Within rev-vdW-DF2, an antiparallel HfSe2 homobilayer with the stacking sequence AbC AcB (sites lettered from the bottom, anions in capitals, in an applied vertical field D/ε0, positive upward, atoms held fixed, steps are vacuum above minus below, without the applied field's own drop) (remark: not checked against measurements) is found to have an electrostatic potential step at D/ε_0 = 2 V/nm of 2194.7 mV.
An O atom (bonded to 3 Al at 1.74 to 1.84 Å; 4.3 Å into the amorphous Al2O3 from the electrode's outer plane) in a stack of amorphous Al2O3 capacitor with TaN(001) electrodes and 4.8 excess O atoms per nm² was studied in PBEsol ΔSCF on r2SCAN geometries (remark: atoms' shifts narrowly missed their lab check; one small model of the interface; the stack has a lower, rebuilt form; the shift's zero is unsure by a few tenths of an eV), where its O 1s CLS vs. mean BE in a-Al2O3 at 3–5.5 Å from the metal equals -0.60 eV, its initial-state part of the O 1s XPS chemical shift, measured from the mean peak position 3–5.5 Å away from the metal in the amorphous Al2O3 equals -0.69 eV and its final-state term of ΔE_B(O 1s) relative to the mean line 3–5.5 Å from the metal in a-Al2O3 equals 0.09 eV.
In on Mg's site in MgO (space group Fm-3m) was studied in HSE (remark: a lower state may be missing; a further charge may be stable; this method missed its lab check), where its most positive stable charge state equals 1 e and its lowest stable net charge equals -1 e.
The reaction O-SiMe3* + ZrCp(NMe2)3 → O-Zr(C5H5)(NMe2)2* + SiMe3(NMe2) (inhibitor's displacement; following O-H* + SiMe3(NMe2) → O-SiMe3* + HNMe2; the grafted Si is bonded to one O of the surface) on α-cristobalite SiO2(101) with 4.9 Q3 silanols (single Si-OH) per nm² (1.63 nm² cell) was studied in rev-vdW-DF2//r2SCAN+rVV10 (remark: not checked against measurements; a lower path may exist; includes a rearrangement after desorption), where its overall reaction barrier, maximum energy rise from any state to a subsequent state, including product desorption equals 2.27 eV.
a single Ti atom adsorbed on a free-standing 2H-MoS2 monolayer at +4% biaxial strain was studied in r2SCAN+rVV10+SOC (remark: such values missed their lab check), where its E(+2/+1) - E_VBM equals -0.29 eV, its E_CBM - E(+2/+1) equals 1.17 eV, its CTL (+2/+1) w.r.t. vacuum equals -6.19 eV, its E(+1/0) - E_VBM equals 0.19 eV, its E_CBM - E(+1/0) equals 0.69 eV and its CTL (+1/0) w.r.t. vacuum equals -5.71 eV.
Within r²SCAN, an In atom (bonded to 6 O; 3.94 Å from the defect) at interstitial H (charge +1; as a hydroxyl; nearest metals Zn at 2.4 Å, In at 2.5 Å, Zn at 2.6 Å, In at 2.6 Å and In at 2.7 Å) in amorphous In-Zn-O with In:Zn = 1:1 (remark: such values missed their lab check, which had only other elements; a learned potential made the glass) is found to have a ¹¹⁵In quadrupolar coupling constant C_Q of 149 MHz and a η_Q of 0.81.
Within HSE06-D3(BJ)//r2SCAN+rVV10, the reaction Si-H* + BuSH → Si-SBu* + H2 (BuSH = butanethiol) on SiC (4H polytype, (0001) surface, one H bound to each top Si) (0.98 nm² cell) (remark: r2SCAN+rVV10 missed its lab check on barriers; on the hexagonally stacked one of this polytype's two terraces) is found to have an E_TS − E_IS, with the adsorbed state as initial state (IS) of 2.16 eV and a transition-state energy relative to the separated reactants of 1.66 eV.
Within ωB97M-V//ωB97X-D3(BJ), the gas-phase dissociative ionization e⁻ + InCl2(NMe3) → InCl(NMe3)⁺ + Cl + 2 e⁻ (remark: not checked against measurements) is found to have a thermochemical reaction threshold ΔE(0 K) of 10.22 eV.
scission of SiH2I* into SiHI* and H* on the (011) face of PtSi terminated by Si (axes b < a < c) was studied in r2SCAN+rVV10//rev-vdW-DF2 (remark: not checked against measurements), where its ΔE_rxn (species adsorbed separately) equals -0.33 eV.
the gas-phase reaction Co(CF3)(CO)4 → Co(CF3)(CO)3 + CO was studied in ωB97M-V//PBE0-D3(BJ) (remark: this method missed its lab check; a ground state's spin is unsure), where its bond dissociation enthalpy at 298 K equals 117.6 kJ mol⁻¹, its Gibbs free energy of reaction at 298 K and 1 bar equals 65 kJ mol⁻¹, its Gibbs free energy of reaction at 500 K and 1 bar equals 29 kJ mol⁻¹ and its Gibbs free energy of reaction at 700 K and 1 bar equals -7 kJ mol⁻¹.
Within ωB97M-V//ωB97X-D3(BJ), the gas-phase dissociative electron attachment e⁻ + YCl2(OiPr) → YCl2 + OiPr⁻ (remark: not checked against measurements) is found to have a thermochemical reaction threshold ΔE(0 K) of 3.42 eV.
Within r2SCAN+rVV10, a single adsorbed Cu atom on Cu(100) surface-alloyed with Si to 25% of the top layer (remark: not checked against measurements; the added element's arrangement is assumed) is found to have an E_d (hopping, easiest direction) of 0.844 eV and an energy barrier for the exchange mechanism with a surface atom of 0.306 eV.